Computed values

Si-N bond-breaking reaction of the SiON model cluster Si(OSiH3)3-NHSiH3 by acid hydrolysis with H3O⁺ as the aqueous etchant, associative attack at 1 molar etchant, with 3 more water molecules included explicitly / ωB97M-V/C-PCM//B3LYP-D4 (remark: this method missed its lab check) / free energy of the pre-reaction complex with respect to the isolated reactants at 25 °C 43.6 kJ/mol / ΔG‡(TS1) vs. separated reactants (Si–O formation, 25 °C) 46.5 kJ/mol / free energy of the adduct intermediate relative to the isolated reactants at 25 °C 34.6 kJ/mol / free energy of the second transition state (Si–N bond breaking and hydrogen transfer) with respect to the isolated reactants at 25 °C 54.4 kJ/mol / Gibbs free energy change from the separated reactants to the product complex at 25 °C -31.1 kJ/mol
Si(OH)F-Si bond cleavage on model Si(100) (edge of a Si10 cage, H caps, etchant: F⁻, solvent: water), associative attack at 1 molar etchant, with 3 more water molecules included explicitly / ωB97M-V/C-PCM//B3LYP-D4 (remark: this method missed its lab check) / free energy of the pre-reaction complex with respect to the isolated reactants at 25 °C 16.5 kJ/mol / ΔG(INT1, adduct) at 25 °C relative to separated reactants -2.5 kJ/mol / ΔG of the second intermediate vs. separated reactants (bond broken, new group bound to the center, 25 °C) 6.3 kJ/mol / Gibbs free energy of TS3 (H transfer) relative to the separated reactants at 25 °C 14.4 kJ/mol / Gibbs free energy change from the separated reactants to the product complex at 25 °C -105.5 kJ/mol
breaking of the silicon-silicon bond in Si(SiH3)F2-SiH3 (a molecular model of silicon) by liquid water, +3 explicit H2O, pure H2O, associative / r2SCAN-D4/SMD//B3LYP-D4 (remark: this method missed its lab check) / free energy of the pre-reaction complex with respect to the isolated reactants at 25 °C 18.3 kJ/mol / free energy of activation from the separated reactants to the first transition state at 25 °C (Si–O bond formation with 2 hydrogen transfers) 37.5 kJ/mol / ΔG(INT1, adduct) at 25 °C relative to separated reactants 22.9 kJ/mol / ΔG_TS2 (Si-Si breaking, T = 25 °C, relative to the free reactants) 71.2 kJ/mol / ΔG of the second intermediate vs. separated reactants (bond broken, new group bound to the center, 25 °C) 54.0 kJ/mol / Gibbs free energy change from the separated reactants to the product complex at 25 °C -99.6 kJ/mol
the aqueous oxidation of the Si-H bond of Si(SiH3)(SnH3)(OH)-H (a cluster model of SiGeSn) by peracetic acid, 3 further explicit waters, etchant at 1 mol/L, multistep oxidation / ωB97M-V/C-PCM//B3LYP-D4 (remark: this method missed its lab check) / free energy of the pre-reaction complex with respect to the isolated reactants at 25 °C 25.2 kJ/mol / free energy of activation from the separated reactants to the first transition state at 25 °C (Si–O bond formation with 2 hydrogen transfers) 78.7 kJ/mol / free energy of the adduct intermediate relative to the isolated reactants at 25 °C 68.1 kJ/mol / ΔG(TS2) vs. separated reactants (O–H formation, Si–H and O–O scission, H transfer, 25 °C) 120.5 kJ/mol / Gibbs free energy change from the separated reactants to the product complex at 25 °C -420.6 kJ/mol
aqueous Si-F bond breaking on post-halogen-etch Si (Si(SiH3)3-F cluster) with H3PO4 as the attacking species, associative attack at 1 molar etchant, with 3 more water molecules included explicitly / ωB97M-V/C-PCM//B3LYP-D4 (remark: this method missed its lab check) / free energy of the pre-reaction complex with respect to the isolated reactants at 25 °C 19.4 kJ/mol / free energy of the adduct intermediate relative to the isolated reactants at 25 °C 52.9 kJ/mol / free energy of the second transition state (Si–F bond breaking and hydrogen transfer) with respect to the isolated reactants at 25 °C 65.5 kJ/mol / Gibbs free energy change from the separated reactants to the product complex at 25 °C 30.2 kJ/mol
the aqueous oxidation of the Ge-Ge bond of GeH(GeH3)(OH)-GeH3 (a cluster model of germanium) by peracetic acid, 3 further explicit waters, etchant at 1 mol/L, multistep oxidation / ωB97M-V/C-PCM//B3LYP-D4 (remark: this method missed its lab check) / free energy of the pre-reaction complex with respect to the isolated reactants at 25 °C 24.9 kJ/mol / free energy of activation from the separated reactants to the first transition state at 25 °C (Ge–O bond formation with 2 hydrogen transfers) 92.5 kJ/mol / ΔG(INT1, adduct) at 25 °C relative to separated reactants 92.3 kJ/mol / G(INT2, adduct) − G(separated reactants) at 25 °C 21.4 kJ/mol / Gibbs free energy change from the separated reactants to the product complex at 25 °C -346.3 kJ/mol
aqueous cleavage of the Si-Si bond of SiH3-SiH3 (a cluster model of silicon) by HO2⁻ (keeping its O-O bond), associative attack at 1 molar etchant, with 3 more water molecules included explicitly / ωB97M-V/C-PCM//B3LYP-D4 (remark: this method missed its lab check) / free energy of the pre-reaction complex with respect to the isolated reactants at 25 °C 23.0 kJ/mol / ΔG‡(TS1) vs. separated reactants (Si–O formation, 25 °C) 22.7 kJ/mol / ΔG(INT1, adduct) at 25 °C relative to separated reactants 14.7 kJ/mol / ΔG of the second intermediate vs. separated reactants (bond broken, new group bound to the center, 25 °C) 34.6 kJ/mol / ΔG(separated reactants → TS3) at 25 °C with 2 H transfers in TS3 48.3 kJ/mol / Gibbs free energy change from the separated reactants to the product complex at 25 °C -68.2 kJ/mol
the aqueous cleavage of the Zn-O bond of Zn(OH)(H2O)2-OZn(OH)(H2O)2 (a cluster model of an oxide of In, Ga, Zn or Sn, such as IGZO or ITO) by Cl⁻, 3 further explicit waters, etchant at 1 mol/L, a path on which the metal first binds the new group / PBE0-D3(BJ)/SMD//B3LYP-D4 (remark: this method missed its lab check; includes the metal's uptake of water; the metal may hold too few waters; forms with a further bridge, which can be much lower, were left out) / free energy of the pre-reaction complex with respect to the isolated reactants at 25 °C -11.1 kJ/mol / ΔG‡(TS1) vs. separated reactants (Zn–Cl formation, 25 °C) 3.9 kJ/mol / free energy at 25 °C of the intermediate with the bond unbroken and a new non-aqua ligand on the metal centre, relative to the isolated reactants -36.1 kJ/mol / free energy of the second transition state (Zn–O bond breaking and hydrogen transfer) with respect to the isolated reactants at 25 °C 6.2 kJ/mol / Gibbs free energy change from the separated reactants to the product complex at 25 °C -27.5 kJ/mol